Calculated properties

Formula, Symmetry, System, Functional, Remark, "Fluorine adsorption energy ΔE_ads per adatom (referenced to ½ F2, negative if favorable, without zero-point correction) [eV]"
rhodium, "Fm-3m, no. 225", "unsupported 1.21-nm-thick nanosheet with (110) faces, made, 9 atomic planes, ordered array of 9.8 F adatoms per nm² on the upper surface", PBEsol on rescaled r2SCAN geometries, not checked against measurements, -2.63
niobium arsenide, "I41md, no. 109", "unsupported 0.68-nm-thick nanosheet with (112) faces, made, non-symmetric slab, 6 layers of atoms, niobium-terminated upper face decorated with ordered fluorine adatoms at an areal density of 3.2 nm⁻²", r²SCAN, "not checked against measurements; magnetic here, unlike the bulk, perhaps spuriously", -4.85